amorphous SiO<sub>2</sub> slab bearing 4.1 OH per square nanometer of surface, band of the symmetric Si-Cl stretch of Cl bonded to Si (mixed with the torsion of OH bonded to Si; skeletal bend at Si bonded to two Cl and two O; one mode per cell) at the reacting site after the step O-H* + O-SiCl3* → (O)2SiCl2* + HCl (earlier: SiCl4 binds at O-H and loses Cl as HCl), simulation cell of 1.5 nm²
functional: r2SCAN+rVV10
remark: one small patch, and a learned potential made the glass; the product may have lower forms
mean bond distance of the stretching bonds: 2.017 angstrom
k<sub>∥</sub> (Cartesian, interatomic, along the bond): 16.5 eV/Å²

Si(100)-(2×1), with one OH and one H on each dimer, and every OH on the same side of the row, band of the Si-O stretch of OH bonded to Si (2 modes per cell) at the reacting site before the step O-H* + Hf(NEtMe)4 → O-Hf(NEtMe)3* + HNEtMe, 1.2 nm² cell
functional: r2SCAN+rVV10
mean bond distance of the stretching bonds: 1.667 angstrom
k<sub>∥</sub> (Cartesian, interatomic, along the bond): 23.4 eV/Å²

bare β-Si3N4(0001), band of the symmetric C-H stretch of CH3 bonded to C (3 modes per cell) at the reacting site after the step Hf(NEtMe)4 → Hf(NEtMe)3* + NEtMe*, 1.5 nm² cell
functional: PBEsol
remark: the product may have lower forms
mean bond distance of the stretching bonds: 1.104 angstrom

bare (0001)-oriented Ru, band of the N-H stretch of NH bonded to C and Ru (one mode per cell) at the reacting site after the step aniline → NHPh* + H* (aniline dissociates at a bond to H), simulation cell of 1.0 nm²
functional: r2SCAN+rVV10
remark: the product may have lower forms
mean bond distance of the stretching bonds: 1.022 angstrom
k<sub>∥</sub> (Cartesian, interatomic, along the bond): 38.4 eV/Å²

hydroxylated α-Al2O3(0001), with 15.3 bridging OH per nm², band of the O-H stretch of OH bonded to two Al (the higher in wavenumber of 2 such; 3 modes per cell) at the reacting site before the step O-H* + MoCl5 → O-MoCl4* + HCl, 1.4 nm² cell
functional: r2SCAN+rVV10
mean bond distance of the stretching bonds: 0.957 angstrom
k<sub>∥</sub> (Cartesian, interatomic, along the bond): 51.0 eV/Å²

Si<sub>0.5</sub>Ge<sub>0.5</sub>(100)-(2×1) with the single dangling bond of every dimer atom passivated by H, band of the Ge-H stretch of GeH bonded to three Si (one mode per cell) at the reacting site after the step Si-H* + MoO2Cl2 → Si-MoO2Cl* + HCl, simulation cell of 1.2 nm²
functional: PBEsol
remark: one random arrangement of the alloy; the product may have lower forms
mean bond distance of the stretching bonds: 1.543 angstrom

(10-10) face of AlN whose topmost Al atoms each carry one NH<sub>2</sub> and whose topmost N atoms each carry one H, band of the antisymmetric C-H stretch of CH3 bonded to Si (6 modes per cell) at the reacting site after the step N-H* + SiMe3(NMe2) → N-SiMe3* + HNMe2, simulation cell of 0.9 nm²
functional: PBEsol
remark: the product may have lower forms
mean bond distance of the stretching bonds: 1.104 angstrom

hydroxylated (-111) surface of monoclinic HfO<sub>2</sub> with 2.3 terminal OH/nm² and 2.3 bridging OH/nm², band of the O-H stretch of OH bonded to two Hf (one mode per cell) at the reacting site after the step OH* + EtSH → SEt* + H2O, simulation cell of 1.3 nm²
functional: rev-vdW-DF2
remark: the product may have lower forms
mean bond distance of the stretching bonds: 0.973 angstrom

TiN(111), with a full layer of O in the places of the next N, band of the symmetric Ti-O stretch of O bonded to three Ti (mixed with the motion of the slab's own bonds; the 2nd highest in wavenumber of 3 such; 11 modes per cell), simulation cell of 0.9 nm²
functional: r2SCAN+rVV10
remark: an idealized termination
mean bond distance of the stretching bonds: 1.957 angstrom
k<sub>∥</sub> (Cartesian, interatomic, along the bond): 3.6 eV/Å²